crystal	case	functional	remark	electron affinity [eV]
GeSe	2D slab	GGA-PBE	-	3.40
Y2S3	2D slab	GGA-PBE	-	4.55
AgSbBr4	2D slab	HSE06 hybrid DFT	-	4.37
ordered SnS1.25Se0.75	2D slab, +1% uniaxial strain in its plane, at right angles to a shortest lattice vector, other dimensions held	DFT-LDA	doubtful	5.40
GaSe	sheet	PBE+D3(BJ)	-	3.56
GeS	2D slab	GGA-PBE	-	3.35
Bi2InSbTe6	sheet	GGA-PBE	doubtful	4.56
PdTaNbS6	sheet, +4% biaxial strain in its plane	r²SCAN+rVV10	-	5.82
ZrSSe	2D slab, +2% biaxial strain in its plane	optB86b-vdW	doubtful	5.26
ordered In0.5Ga0.5Se	2D slab	DFT-LDA	doubtful	4.35
AgBP2S6	2D slab	r²SCAN+rVV10	-	4.39
ZnSnBr6	2D slab	PW91	-	5.19
Bi2SSeTe	2D slab, +0.75% biaxial strain in its plane	r2SCAN meta-GGA	doubtful	4.71
ordered W0.5Mo0.5S2	2D slab, +1% uniaxial strain along a shortest lattice vector	AM05	-	3.99
ScTeCl	2D slab, on the lattice of GaTeCl	r²SCAN+rVV10	-	5.28
SnSSe	sheet	r2SCAN meta-GGA	-	5.20